Calculated properties

Li2Sr3Nb4O13 [I4/mmm] was studied in r2SCAN+rVV10, where its density equals 5.27 g cm⁻³, its energy above the lowest-energy combination of other phases equals 16 meV/atom, its cohesive energy per atom equals 6.39 eV/atom and its density of states at the Fermi energy equals 0.16 per eV per atom.
Bi2Cu(SeO3)4 [P21/c] was studied in DFT (r2SCAN), where its density equals 5.56 g cm⁻³, its energy above the lowest-energy combination of other phases equals -3 meV/atom and its cohesive energy per atom equals 3.76 eV/atom.
Within DFT (r2SCAN), Ba3Ag3Au2 [P-62m] is found to have a density of 7.32 g cm⁻³, an energy above the lowest-energy combination of other phases of 40 meV/atom, a cohesive energy per atom of 3.18 eV/atom and a density of states at the Fermi energy of 0.28 per eV per atom.
Li2ErCuBr6 [C2] was studied in DFT-PBEsol, where its density equals 4.62 g cm⁻³ and its energy above the lowest-energy combination of other phases equals 35 meV/atom.